{"formula": "atomic Cl adsorbed on Si-terminated NiSi2(111) precovered with 8.7 Cl per nm²", "case": "1.15 nm² cell", "xc": "optB88-vdW//rev-vdW-DF2", "remark": "the same calculation in rev-vdW-DF2 missed its lab check on clean surfaces; the surface itself rearranges; the layer rearranges into a higher form than its reference, and a lower one may exist", "chemisorption or physisorption energy (negative if bound) [eV]": -2.29, "change in E_ads with respect to the pristine surface (positive = less strongly bound) [eV]": 1.28}
{"formula": "Si3H8 adsorbed on Ni-terminated δ-Ni2Si(100) (axes b < a < c) precovered with 2.9 PF3 per nm²", "case": "1.05 nm² cell", "xc": "rev-vdW-DF2", "remark": "this method missed its lab check on clean surfaces; the layer rearranges into a higher form than its reference, and a lower one may exist; an adsorbate has partly split; it may split as it lands", "chemisorption or physisorption energy (negative if bound) [eV]": -3.05, "change in E_ads with respect to the pristine surface (positive = less strongly bound) [eV]": 0.45}
{"formula": "HCOOH adsorbed on Ru(0001) precovered with trimethylenemethane at 2.9 per nm²", "case": "1.02 nm² cell, tmm: trimethylenemethane", "xc": "rev-vdW-DF2", "remark": "this method missed its lab check on clean surfaces", "chemisorption or physisorption energy (negative if bound) [eV]": -0.52, "change in E_ads with respect to the pristine surface (positive = less strongly bound) [eV]": 0.32}
{"formula": "O3 on fluorinated wurtzite ZnO(0001) (5.6 bridging F/nm²)", "case": "adsorbed without dissociation, 0.92/nm²", "xc": "r2SCAN+rVV10", "remark": "not checked against measurements; the gap nearly closes, so it's sensitive to the cell and method; the slab has an unscreened polarization field; a bond of the surface opens", "E_slab+ads − E_slab − E_ads,free [eV]": -1.14}